Simulation summary

r2SCAN+rVV10 gives a body-centered cubic Ta(100)/tetragonal TeO<sub>2</sub>(101) junction a shortest interfacial contact distance of 1.93 Å and an interfacial dipole of -0.67 eV.
r2SCAN+rVV10 predicts that a cubic ScPt<sub>3</sub>(100)/orthorhombic perovskite BaTiO<sub>3</sub>(100) junction has a shortest interfacial contact distance of 2.28 Å and an interfacial dipole of 0.19 eV.
r2SCAN+rVV10 gives a MgCu2-type YPt<sub>2</sub>(100)/cubic CaO(100) junction a shortest interfacial contact distance of 2.24 Å and an interfacial dipole of 2.03 eV.
r2SCAN+rVV10 gives a cubic HfN(100)/tetragonal Ca<sub>2</sub>ZnN<sub>2</sub>(001) junction a shortest interfacial contact distance of 1.94 Å and an interfacial dipole of 0.73 eV.
r2SCAN+rVV10 gives a hexagonal LaGa<sub>2</sub>(0001)/rhombohedral CrBr<sub>3</sub>(0001) junction a shortest interfacial contact distance of 2.90 Å and an interfacial dipole of -2.24 eV.
r2SCAN+rVV10 gives Pm-3m LaMg(100) on P2/c InNbO4(110) a shortest interfacial contact distance of 2.29 Å and an interfacial dipole of -0.92 eV.
r2SCAN+rVV10 predicts that Pbam Y4C5(010) on Pnma SrY2O4(100) has a shortest interfacial contact distance of 2.15 Å and an interfacial dipole of 1.58 eV.
r2SCAN+rVV10 predicts that a tetragonal ZnSnAs<sub>2</sub>(100)/cubic AlAs(100) junction, fit 2 has a shortest interfacial contact distance of 2.40 Å.
r2SCAN+rVV10 gives a fcc Cu(110)/cubic InAs(110) junction a shortest interfacial contact distance of 2.45 Å and an interfacial dipole of 0.22 eV.
r2SCAN+rVV10 predicts that C2/c YNbO4(010) on Cm B4C(010) has a shortest interfacial contact distance of 1.42 Å and an interfacial dipole of -0.32 eV.
r2SCAN+rVV10 predicts that P-6m2 WN(0001) on Cmcm InPO4(001) has a shortest interfacial contact distance of 1.85 Å and an interfacial dipole of 1.53 eV.
r2SCAN+rVV10 predicts that a fcc Ni(111)/tetragonal InGaSb<sub>2</sub>(100) [zincblende (110)] junction has a shortest interfacial contact distance of 2.33 Å and an interfacial dipole of 0.61 eV.